Calculated properties

crystal	system	theory	remark	ε(+2/+1) − E_VBM, 4H-SiC [eV]
interstitial C near SiO2 on the (0001) and (000-1) faces of 4H-SiC	1.0 Å into the amorphous SiO2 from interface 1, the Si face, (0001), of 4H-SiC against SiO2, bonded to 1 H + 1 O + 1 Si at charge +2, bonded to 1 O + 3 Si at charge -2	r2SCAN	one site in one model; a metastable level in HSE06; the defect moves or rebonds away from this site; the same calculation in HSE06 missed its lab check	0.11